Simulation summary

* V2Si2O7 (No. 2), temperature: 300: HSE06 Γ_4ph/Γ_total of heat-carrying modes (300 K, BTE, HSE06) 15.2 %, MFP below which phonons contribute 50% of κ_lat at 300 K (HSE06, BTE) 20.5 nm
* chromium antimonate (No. 65), temperature: 300: HSE06 Γ_4ph/Γ_total of heat-carrying modes (300 K, BTE, HSE06) 3.0 %, MFP below which phonons contribute 50% of κ_lat at 300 K (HSE06, BTE) 96.6 nm
* rhodochrosite (MnCO3) (R-3c), temperature: 300: HSE06 Γ_4ph/Γ_total of heat-carrying modes (300 K, BTE, HSE06) 10.9 %, MFP below which phonons contribute 50% of κ_lat at 300 K (HSE06, BTE) 11.7 nm
* Cu6ZnFe2Ge3S12 (No. 82), temperature: 300: HSE06 Γ_4ph/Γ_total of heat-carrying modes (300 K, BTE, HSE06) 13.5 %, MFP below which phonons contribute 50% of κ_lat at 300 K (HSE06, BTE) 134.5 nm